Computed values

Co2Si [Pnma], randomly placed Co vacancies, 12.0 per 100 lattice sites, or 18% of the Co sites, begun with parallel moments, atoms at rest, averaged over directions / r2SCAN + Kubo-Greenwood on PBEsol geometries (remark: the host has few or slow carriers, so it may be off severalfold; any ferromagnetism of this host is weak, and may not be real; a cell changed shape, which a film might not allow; this functional tends to overestimate metals' moments) / residual resistivity ρ_↑ of the spin channel parallel to the initial magnetic moments: 260 μΩ-cm / residual resistivity ρ_↓ of the spin channel antiparallel to the initial magnetic moments: 560 μΩ-cm
amorphous Al3V (a-Al3V), melt-quenched, collinear FM starting moments, without lattice vibrations / PBEsol + Kubo-Greenwood (remark: this method missed its lab check on glasses; a learned potential made the glass) / ρ0 of the parallel-spin channel alone, relative to the starting moments: 330 μΩ-cm / ρ0 of the antiparallel-spin channel alone, relative to the starting moments: 330 μΩ-cm
Cr3Si [No. 223], randomly distributed substitutional Si on Cr sites, 8% of Cr sites or 6.2 defects per 100 total sites, initial magnetic moments parallel, no phonons, isotropic average / PBEsol + Kubo-Greenwood / residual resistivity ρ_↑ of the spin channel parallel to the initial magnetic moments: 150 μΩ-cm / residual resistivity ρ_↓ of the spin channel antiparallel to the initial magnetic moments: 150 μΩ-cm